DFT results

[DFT (r2SCAN)] PtAs2 (Pnnm): hyperbolic bandwidth = 0.00 eV, mean imaginary part of the interband dielectric function from 800 to 2500 nm = 5.4
[DFT (r2SCAN)] PdPtSn (P63/mmc): hyperbolic bandwidth = 0.00 eV, mean imaginary part of the interband dielectric function from 800 to 2500 nm = 11